Calculated properties

## free-standing Hf0.5Zr0.5O2 slab (parent phase: monoclinic P21/c, orientation: (111), cation layers: 5), Hf and Zr on alternate atomic planes, top and bottom surfaces each with 4 × (2 F in place of one O) per 49 Å² cell
one-shot HSE06 on r²SCAN+rVV10 orbitals and geometries results
remark: not checked against measurements; the k-mesh can miss a band edge
EA (bulk band edge, higher-vacuum-level surface): 5.15 eV
electron affinity χ of the lower-E_vac face, referenced to the bulk conduction band minimum: 4.95 eV

## interstitial C at the asymmetric 35.4° grain boundary (1 -4 1)/(-11 -4 5) (Σ27) in fcc Cu, site ranked 35 of 65 from the most stable by a learned potential, 1.23 solute atoms per nm²
LAK + Landauer transport results
remark: the same calculation in r2SCAN missed its lab check on pure metals' clean boundaries
increase in resistance-area product over the clean boundary: 0.155 fΩ m²
specific resistance: 0.326 fΩ m²
average electron reflection coefficient: 26.9 %
conductance per area from the Landauer formula: 0.8251 ×10¹⁵ S/m²

## CH3-terminated α-cristobalite SiO2(101) (4.9 Si-CH3/nm²), O atom (bonded to C and Si of the surface) of reacted atomic O (turned into CH3O (with CH3 from the slab, on Si)), coverage 0.61 × 10¹⁴ cm⁻²
PBEsol ΔSCF on r²SCAN+rVV10 geometries results
remark: its lab check passed, but had no case like this; other products may be lower
O 1s XPS peak position on a binding-energy scale zeroed at the adsorbate-free surface's vacuum level and calibrated with one measured line: 537.34 eV
XPS chemical shift of O 1s from the substrate component: 0.54 eV

## amorphous InGaZnO4 (cooled at 270 K/ps), H atom (neighbours Zn at 1.70 Å (which has 3 O), In at 1.78 Å (4 O); nearest O at 2.50 and 2.57 Å) at interstitial H (charge -1; as H on metal; nearest metals Zn at 1.7 Å, In at 1.8 Å, Ga at 2.5 Å, Zn at 3.3 Å and Zn at 3.3 Å)
LAK on r²SCAN geometries results
remark: such values missed their lab check, which had only other elements; a learned potential made the glass; usually not the lowest form at this charge
nuclear quadrupole coupling constant C_Q of ²H: 0.082 MHz
quadrupole asymmetry parameter η: 0.16

## gaseous GeHF3, name: trifluorogermane
ωB97M-V without VV10//ωB97X-D3(BJ) results
dipole moment μ: 2.57 D

## clean Mo(110), reaction ZnEt2 → ZnEt* + Et* (ZnEt2 = diethylzinc) at a full inhibitor layer of aniline (bound by aniline → C6H6N* + ½ H2; 2.6 per nm²), less one molecule per cell,, supercell area 1.54 nm², p_gas = 10 Pa
transition-state theory on r²SCAN+rVV10 results
remark: not checked against measurements; from a constrained structure, not a true saddle; with estimated vibrations
log10 of the net turnover frequency in s⁻¹ at 150 °C, neglecting competing reactions: 4.4
log10 of the net turnover frequency in s⁻¹ at 250 °C, neglecting competing reactions: 4.2
log10 of the net turnover frequency in s⁻¹ at 350 °C, neglecting competing reactions: 4.0

## polar o-ZrO2 with 6.25% of the cations replaced by Al and 1.56% of the O sites left vacant as compensation, ε_xx = ε_yy = -2% referred to the polar phase's (001) plane, this phase's own lowest-energy orientation, one SQS realization, Zr30Al2O63
r²SCAN results
remark: not checked against measurements
energy above the polar Pca2_1 film: -16.1 meV per formula unit

## stepped silicon (001)-(2×1) surface, rebonded SB edge structure, all other surface sites capped by H, reaction GaCl3(g) → GaCl2* + Cl* (dissociative adsorption) at the two atoms of the upper terrace's last dimer (bare Si and bare Si), 4.73 nm² supercell
r²SCAN+rVV10 results
ZPE correction to the adsorption energy of the unreacted adsorbed state: 0.02 eV
ZPE(product) − ZPE(separated reactants): 0.03 eV